DFT results

We ran DFT-PBE on Hf2ZrN2 (R-3m) (biaxial ε_∥ = +2.4%, (10-10) plane) and found that its cell volume per atom is 14.7 A^3/atom. We ran DFT-PBEsol on CuSn4 (Ccce) and found that its cell volume per atom is 23.3 A^3/atom. We ran WC on Ta2CN (P4/nmm) (biaxial ε_∥ = +3%, (100) plane) and found that its cell volume per atom is 11.2 A^3/atom. When V6AlSb (Pm-3) (biaxial ε_∥ = +1.5%, (111) plane) is calculated with DFT-PBE, the cell volume per atom is 14.6 A^3/atom. We ran rev-vdW-DF2 on CrNbAs2Cl2 (P-6m2) and found that its cell volume per atom is 18.9 A^3/atom. We ran AM05 on Ba8Pb2AsP (Amm2) and found that its cell volume per atom is 39.8 A^3/atom. When wurtzite beryllium telluride (uniaxially strained by -0.75% along [11-20]) is calculated with GFN1-xTB (tight binding), the cell volume per atom is 21.3 A^3/atom. We ran MACE-MPA-0 (machine-learned potential) on La3ScO6 (R3) and found that its cell volume per atom is 17.8 A^3/atom.